Computed values

| Crystal | Space group | Case | Theory | Remark | Result |
|---|---|---|---|---|---|
| hexagonal wurtzite GaN with a cation-site Zn fraction of 2.08% and an anion-site O fraction of 2.08% | - | zero external stress, single Ga47ZnN47O SQS cell, lowest-lying free (unconstrained) switching path found, 48-f.u. cell | DFT-LDA | not checked against measurements | ferroelectric switching barrier 120.1 meV per formula unit |
| cleavage of adsorbed TiI3 into adsorbed TiI2 and one I adatom on the Si-terminated (021) face of TiSi2 in the C49 structure (lattice constants ordered a < c < b) | - | - | harmonic transition-state theory on optB88-vdW//rev-vdW-DF2 | the same calculation in rev-vdW-DF2 missed its lab check on barriers | 200 °C forward rate constant, log10(k/s⁻¹) 10.0; 300 °C forward rate constant, log10(k/s⁻¹) 10.4; 400 °C forward rate constant, log10(k/s⁻¹) 10.7; log10 of the reverse reaction rate per site in s⁻¹ at unit coverages and 300 °C 7.1 |
| transformation of the singlet [AlF4(H2O)2]⁻ octahedron into the singlet [AlF4(H2O)]⁻ trigonal bipyramid with water as solvent | - | balancing H2O in the liquid state | LC-ωPBE-D3(BJ)/SMD//B3LYP-D4 with no outer waters | not checked against measurements | standard Gibbs free energy change at 25 °C -14.6 kJ/mol |
| O vacancy with added H near the interface of SiO2 on 4H-SiC(11-20) | - | a-SiO2 side of interface 1, d = 0.6 Å | HISS | one site in one model; the passivant doesn't stay bonded at the defect; not checked against measurements | reaction energy of defect passivation against molecular H2, with the Fermi level half the band gap above the 4H-SiC valence band edge (positive if endothermic, negative if exothermic) 0.15 eV |
| substrate-free ZrO2 film with a thickness of 6 cation layers, cut parallel to the (101) plane of the polar Pca21 crystal | - | polar along c, F⁻ addition (positive face) paired with O-to-F exchange (negative face), 1 of each per cell, in-plane area 37 Å² | r²SCAN+rVV10 | not checked against measurements | surface energy γ (mean of both faces, relative to the crystal and free HF and H2O at 0 K) 1.22 J/m^2; E_form referenced to monoclinic P21/c bulk and free molecular HF and H2O at 0 K 504.3 meV per cation; total energy of the corresponding bulk phase relative to the bulk m-phase (P21/c) 34.8 meV per cation; E(modified film + released H2O) − E(bare film + consumed HF), per pair of charges added to the faces -3.872 eV; E_vac at the face with positive polarisation charge referenced to E_vac at the face with negative polarisation charge -0.77 eV; ionisation energy change ΔIE from the bare film (bulk band-edge reference, two-face average) 0.76 eV |
| W(110) (clean surface) | - | reaction Mo(C6H6)2 → C12H11Mo* + H* (by C-H scission) at a full inhibitor layer of butanethiol (bound by BuSH → C4H9* + S* + ½ H2; 2.7 per nm²), less one molecule per cell,, 1.48 nm² periodic slab, gas held at 10 Pa | transition-state theory on optB88-vdW//r²SCAN+rVV10 | not checked against measurements; a higher saddle may lie on the way; a spectator ligand has slipped on or left its metal; a structure isn't fully relaxed; an unconfirmed saddle; the inhibitors move aside, over an unknown barrier; with estimated vibrations | log10 of the reactive sticking probability at 250 °C 0.0 |
| a-In–Ga–Zn–O with cation ratio In:Ga:Zn = 3:1:1 | - | O atom (bonded to 3 In and 1 Zn; to 4 In and 1 Zn without the defect; 2.92 Å from the defect) at an O vacancy (charge +2; the missing O was bonded to 2 In and 2 Zn; nearest metals Zn at 2.2 Å, Zn at 2.7 Å, In at 2.9 Å, Ga at 3.1 Å and Ga at 3.1 Å) | r2SCAN meta-GGA | such values missed their lab check; a learned potential made the glass | ¹⁷O quadrupolar coupling constant C_Q 2.53 MHz; asymmetry parameter η of the electric field gradient tensor 0.73 |
| CH3C(C)O* → CH3CO* + C* on Rh(111) | - | - | harmonic transition-state theory on RPBE//rev-vdW-DF2 | - | 200 °C forward rate constant, log10(k/s⁻¹) 6.3; 300 °C forward rate constant, log10(k/s⁻¹) 7.5; 400 °C forward rate constant, log10(k/s⁻¹) 8.3; log10 of the reverse reaction rate per site in s⁻¹ at unit coverages and 300 °C 5.7 |
| OH-terminated α-cristobalite SiO2(101) with 4.9 single Si-OH groups per nm² | - | band of the Si-O stretch of OH bonded to Si (mixed with the bend of OH bonded to Si; motion of the slab's own bonds; 5 modes per cell) at the reacting site before the step O-H* + HfCl4 → O-HfCl3* + HCl, slab model with a cell area of 1.6 nm² | DFT (PBEsol) | not checked against measurements | infrared band strength per cell for out-of-plane polarisation 270 km/mol |
| SrTiO3 (perovskite, 4 f.u. cell, 1 Ba in place of Sr) | - | (110) film at 0% biaxial strain, space group Pm, pseudocubic axes a ≤ b, single domain at 0 K and fixed strain | r²SCAN+rVV10 with PBEsol's Born charges and ε∞ | this method missed its lab check; for one orientation of the dopants; seems to include a switch that may be irreversible; the cell is polar, so this may be a frozen ferroelectric's response; omits the quantum motion that keeps real SrTiO3 non-polar | relative permittivity normal to the film between −1 and +1 MV/cm 314; out-of-plane induced polarization at 1 MV/cm (stiffer sense) 8.41 μC/cm²; electrostatic energy density stored at 1 MV/cm in the dielectrically stiffer direction along the film normal 3.73 J/cm³ |
| polar orthorhombic (Pca21) Hf0.5Zr0.5O2 with Sc on 12.5% of the cation sites and compensating vacancies on 3.12% of the O sites | - | zero external stress, single Hf14Zr14Sc4O62 SQS cell, concerted ferroelectric switching via tetragonal geometry | HSE06 on r²SCAN+rVV10 geometries | not checked against measurements | ferroelectric switching barrier 24.2 meV per formula unit |
| a-TiO2 (4.1 OH/nm²) | - | reaction [C5H5N]H* + HfCl4 → [C5H5N]HfCl3* + HCl at a full inhibitor layer of pyridine (bound by pyridine + H* → C5H6N*; 1.4 per nm²), less one molecule per cell,, 1.46 nm² periodic slab, gas held at 10 Pa | transition-state theory on rev-vdW-DF2//r²SCAN+rVV10 | not checked against measurements; one patch of a glass that a learned potential made; with estimated vibrations | base-10 logarithm of the unimolecular rate constant from the adsorbed state in s⁻¹ at 250 °C -13.1 |
| bare Ir(111) slab | - | S atom (bonded to 4 F, and to Ir of the surface) of intact adsorbed SF4, θ = 0.98 nm⁻² | PBEsol ΔSCF on r²SCAN+rVV10 geometries | not checked against measurements; at best metastable, as a reacted form is lower | sulfur 2p3/2 core-electron binding energy shift (ΔCEBE) from S bonded to 4 F in gaseous SF4, after addition of the work function of the surface without adsorbate -3.31 eV |
| Co(0001), with a full layer of H in fcc hollows | - | reaction SiMe3(NMe2) → C5H14NSi* + H* (by C-H scission; SiMe3(NMe2) = (dimethylamino)trimethylsilane), 0.84 nm² cell | rev-vdW-DF2//r²SCAN+rVV10 | r2SCAN+rVV10 missed its lab check on barriers | transition-state energy relative to the adsorbed state 1.87 eV; ETS − E(separated reactants) 1.29 eV |
| amorphous indium zinc oxide (1:5 In:Zn) with one O replaced by N | - | site: O, original coordination: 4 Zn (1.95, 1.96, 1.96, 2.01 Å) | r2SCAN meta-GGA | a learned potential made the glass; not checked against measurements, and a related check on crystals missed; the RPA puts such levels lower in energy; one site in one model | charge-state transition level (1+/1−) under the CBM 0.43 eV |
| AlCl3 adsorbed on fluorinated rutile GeO2(110), with 5.6 terminal F and 5.6 bridging F per nm² | - | coverage 0.93 per nm², intact | HSE06-D3//r²SCAN+rVV10 | not checked against measurements; the gap nearly closes, so it's sensitive to the cell and method; depends on the slab's thickness; at best metastable, as a reacted form is lower in r2SCAN+rVV10 | adsorption energy using one-half the total energy of free Al2Cl6 as the zero -0.29 eV |
| InGaZnO4 | P2/m | N on O's site next to a vacancy of O, Ga and Zn ordered in rows, charge -1, on the O site with 2 Ga at 1.88 to 2.15 Å and 2 Zn at 1.97 Å and the O site with 2 Ga at 1.90 Å and 2 Zn at 1.99 to 2.34 Å | r2SCAN meta-GGA | such values missed their lab check, which had only other elements | Zn 2p XPS binding energy shift from the pristine host (initial-state approximation, one atom 1.5 Å away from the defect center) 0.14 eV; Ga 2p XPS binding energy shift from the pristine host (initial-state approximation, one atom 1.7 Å away from the defect center) -0.57 eV; Ga 2p XPS binding energy shift from the pristine host (initial-state approximation, one atom 2.5 Å away from the defect center) -0.31 eV; Zn 2p XPS binding energy shift from the pristine host (initial-state approximation, one atom 2.6 Å away from the defect center) 0.42 eV; Ga 2p XPS binding energy shift from the pristine host (initial-state approximation, one atom 2.8 Å away from the defect center) -0.52 eV; Zn 2p XPS binding energy shift from the pristine host (initial-state approximation, one atom 2.8 Å away from the defect center) -0.38 eV |
| ZrO2 with the monoclinic P21/c structure and 6.25% cationic substitution by Ti | - | epitaxial constraint: polar phase (111), biaxial strain -1%, orientation of lowest energy for this phase, 1 SQS, Zr30Ti2O64 | r²SCAN+rVV10 | not checked against measurements; the monoclinic phase is strongly distorted | average clamped static dielectric constant 24.8; clamped out-of-plane static permittivity, long axis ≈55° and twofold axis ≈55° from the film normal, normal within its acute angle 22.3; mean optical dielectric constant 4.95; lowest principal static dielectric constant at constant strain 17.3; middle principal static relative permittivity at fixed strain 24.5; highest principal static relative permittivity at constant strain 32.6 |
| Ru(0001) (clean surface) | - | reaction HfCl4 → HfCl3* + Cl* at a full inhibitor layer of 3-hexyne (bound by hexyne → C6H9* + ½ H2; 3.2 per nm²), 1.57 nm² periodic slab model | rev-vdW-DF2//r²SCAN+rVV10 | not checked against measurements; an unconfirmed saddle | ETS − E(separated reactants) 0.83 eV; transition-state energy relative to the adsorbed state 1.22 eV; change in transition-state energy due to the inhibitor (inhibited − uninhibited, most favorable site on each) 3.15 eV |
| amorphous Si3N4 with 4.3 NH2 and 4.3 NH per nm², carrying the product of Ru(tmm)(CO)3 → Ru(tmm)(CO)2* + CO | - | H2 adsorbed, 1.16 nm² periodic slab, gas held at 10 Pa | transition-state theory on ωB97M-V//r²SCAN+rVV10 | not checked against measurements; one patch of a glass that a learned potential made; the slab has a lower form | log10 θeq of the intact molecule at 250 °C, neglecting reactions -7.7 |
| (110) surface of RuAl with 1.0 terrace Br per nm² | - | etch step *AlBr + *Br → AlBr2(g) (the Al is an adatom, and takes Br from the terrace), in-plane supercell area: 1.00 nm2 | transition-state theory on RPBE//r²SCAN+rVV10 | not checked against measurements; a higher saddle may lie on the way; its electronic state is in doubt; r2SCAN+rVV10's magnetism here may be an artefact; the products lie above the transition state | lg(k/s⁻¹) for passage over the barrier at 25 °C 4.2; lg(k/s⁻¹) for passage over the barrier at 250 °C 7.6; lg(k/s⁻¹) for passage over the barrier at 600 °C 9.4 |
| A15 V3Sb | - | relaxed using the r2SCAN functional | PBEsol + Boltzmann transport with a constant relaxation time | the same calculation in r2SCAN missed its lab check on Hall coefficients for a constant mean free path | low-field ordinary Hall constant at 295 K (positive if hole-like) 1.75 ×10⁻¹⁰ m³/C |
| the midpoint of the slip by 1/6[11-2] on (111) in a random fcc Ag0.75Pd0.25 alloy | - | without segregation | RPBE on r²SCAN geometries | not checked against measurements | generalised stacking-fault energy (GSFE) 106 mJ/m² |
| anatase TiO2 with 1 Zr for Ti in 16 formula units | - | stress-free | DFT (PBEsol) | the same calculation in r2SCAN+rVV10 missed its lab check; these methods wrongly put other TiO2 phases below rutile | ΔE vs. rutile -63.4 meV per formula unit |